DFT results

a-SiO2 slab with 4.1 surface OH per nm², reaction O-[C3H9Si]* + Mo(NtBu)2(NMe2)2 → O-Mo(NtBu)2(NMe2)* + [C3H9Si]NMe2 (Mo(NtBu)2(NMe2)2 = bis(tert-butylimido)bis(dimethylamido)molybdenum) at a full inhibitor layer of (dimethylamino)trimethylsilane (bound by SiMe3(NMe2) + H* → SiC3H9* + C2H7N; 2.8 per nm²), at a gas pressure of 10 Pa, in a 1.45 nm² simulation cell
functional: transition-state theory on rev-vdW-DF2//r2SCAN+rVV10
remark: not checked against measurements; from a constrained structure, not a true saddle; one patch of a glass that a learned potential made; the slab has a lower form; with estimated vibrations
decadic logarithm of the rate coefficient in s⁻¹ for reaction out of the adsorbed state at 250 °C: -16.5